Calculated properties

| formula | symmetry | case | method | remark | result |
|---|---|---|---|---|---|
| otherwise H-covered Si(001)-2×1 | - | gain peak (mostly the Ge-H stretch of GeH bonded to Ge and two Si) in the infrared difference spectrum (after less before, reacting groups only, field normal to the surface, 20 cm-1 line width) of the step AsH3(g) → AsH2* + H* (at the two atoms of one dimer (bare Ge and bare Ge)), 2.4 nm² cell | r2SCAN+rVV10 | the product may have lower forms | harm. freq. 2062 cm^-1 |
| a-SiO2 terminated by OH at an areal density of 4.1 nm⁻² | - | band of the antisymmetric C-H stretch of CH2 bonded to two C (mixed with the antisymmetric C-H stretch of CH2 bonded to C and Si; one mode per cell) at the reacting site after the step O-H* + Si(nPr)(OMe)3 → O-Si(nPr)(OMe)2* + MeOH, 1.5 nm² per periodic cell | r2SCAN+rVV10 | such values missed their lab check in r2SCAN+rVV10; one small patch, and a learned potential made the glass; the product may have lower forms | harm. freq. 3052 cm^-1; anharmonic wavenumber ν̃_anh (Morse approximation) 2921 cm^-1; harmonic wavenumber ν̃ of the deuterated analogue (D instead of H) 2261 cm^-1 |
| 4H-SiC(11-20) covered with hydrogen except at the reacting site | - | band of the bend of SiH bonded to three C (6 modes per cell) at the reacting site before the step SiH4(g) → SiH3* + H* (at two bonded surface atoms (bare Si and bare C)), 1.1 nm² per periodic cell | r2SCAN+rVV10 | less sure, as it couples to atoms that were held | intensity-weighted harmonic frequency ΣI_iω_i/ΣI_i 803 cm^-1; harmonic wavenumber ν̃ of the deuterated analogue (D instead of H) 601 cm^-1 |
| clean Si0.5Ge0.5(001)-2×1 | - | band of the bend of SiH bonded to two Ge and Si (2 modes per cell) at the reacting site after the step GeH4(g) → GeH3* + H* (at the two atoms of one dimer (bare Si and bare Si)), 2.5 nm² per periodic cell | GGA-PBEsol | the product may have lower forms | intensity-weighted harmonic frequency ΣI_iω_i/ΣI_i 573 cm^-1 |
| otherwise H-terminated Ge(110) | - | band of the bend of GeH bonded to four Ge (2 modes per cell) at the reacting site after the step GeH3* → GeH* + H2(g) (at two bonded surface atoms (Ge-GeH3 and Ge-H)), 1.4 nm² per periodic cell | rev-vdW-DF2 | the product may have lower forms | intensity-weighted harmonic frequency ΣI_iω_i/ΣI_i 536 cm^-1 |
| OH-terminated α-Al2O3(0001) with 15.3 bridging OH nm⁻² | - | gain peak (mostly the symmetric Si-H stretch of SiH3 bonded to O) in the infrared difference spectrum (after less before, reacting groups only, field normal to the surface, 20 cm-1 line width) of the step O-H* + SiH3(NSi2H6) → O-SiH3* + disilazane, 1.4 nm² per periodic cell | r2SCAN+rVV10 | such values missed their lab check in r2SCAN+rVV10; the product may have lower forms | harm. freq. 2203 cm^-1 |
| monoclinic hafnium dioxide | - | B_i, charge +1, C1 symmetry, local vibrational mode: the 2nd highest of 2, an asymmetric O-B-O stretch | r²SCAN | its lab check passed, but had no case like this | harm. freq. 999 cm^-1; harmonic vibrational frequency with the defect's ¹¹B replaced by ¹⁰B 1032 cm^-1; harmonic frequency ω with an O atom 1.43 Å away from the defect's B labeled as ¹⁸O instead of ¹⁶O 987 cm^-1 |
| AlN(0001), with three F for every four top Al atoms | - | band of the Al-F stretch of F bonded to Al (3 modes per cell), 1.0 nm² per periodic cell | r2SCAN+rVV10 | the slab has an unscreened polarization field | intensity-weighted harmonic frequency ΣI_iω_i/ΣI_i 818 cm^-1 |
| β-Si3N4(0001) with 6.0 NH2 and 6.0 NH per nm² | - | band of the symmetric C-H stretch of CH3 bonded to C (3 modes per cell) at the reacting site after the step N-H* + Hf(NEtMe)4 → N-Hf(NEtMe)3* + HNEtMe, 1.5 nm² cell | rev-vdW-DF2 | such values missed their lab check in r2SCAN+rVV10; the product may have lower forms | intensity-weighted harmonic frequency ΣI_iω_i/ΣI_i 2931 cm^-1 |
| gallium(III) nitride (GaN) | - | Li_Ga, charge 0, Cs but nearly C3v symmetry, local vibrational mode: the highest of 5, mainly a stretch of N-Li, in a phonon gap | RPBE at r2SCAN's lattice | its lab check passed, but had no case like this | harm. freq. 490 cm^-1 |
| bare Ru(0001) | - | band of the scissor of NH2 bonded to two Ru (one mode per cell) at the reacting site after the step NH3 → NH2* + H* (NH3 dissociates at a bond to H), 1.0 nm² cell | r2SCAN+rVV10 | such values missed their lab check in r2SCAN+rVV10; the product may have lower forms | harm. freq. 1551 cm^-1; harmonic wavenumber ν̃ of the deuterated analogue (D instead of H) 1142 cm^-1 |
| ordered Hf0.5Zr0.5O2 | Pc, #7 | Si_Hf, polar orthorhombic phase, Hf and Zr in alternate (001) planes, charge 0, C1 symmetry, local vibrational mode: the 2nd highest of 3 | PBEsol at r2SCAN's lattice | its lab check passed, but had no case like this; the structure may be metastable in r2SCAN | harm. freq. 899 cm^-1 |
| β-gallia | C2/m, #12 | C_O–Hf_Ga, charge -1, at a 6-fold site of Ga and a 4-fold site of O, C1 symmetry, local vibrational mode: the only one, mainly a stretch of Ga-C | r²SCAN | its lab check passed, but had no case like this | harm. freq. 933 cm^-1; harmonic vibrational wavenumber after ¹²C → ¹³C isotopic substitution of the defect's C 900 cm^-1 |